Simulation summary

crystal & symmetry & method & result & lab value \\
\hline
F3 Sc1 & Pnma, no. 62 & GGA-PBEsol & ρ 3.98 g/cm^3 & density = 4 g/cm³ (ScF3(II), orthorhombic, X-ray density, metastable phase made at 100 kbar) \\
skutterudite Sn3Ir2Te3 & - & r2SCAN+rVV10 & ρ 9.08 g/cm^3; energy relative to competing phases -74 meV/atom; atomisation energy per atom 4.59 eV/atom & - \\
Pa1 Pd5 Th2 & Amm2, no. 38 & r²SCAN & ρ 11.93 g/cm^3; atomisation energy per atom 5.62 eV/atom; N(EF) 0.773 per eV per atom & - \\
Br3 Cl1 Ge2 & P21, no. 4 & optB86b-vdW & ρ 4.01 g/cm^3; energy relative to competing phases 26 meV/atom & - \\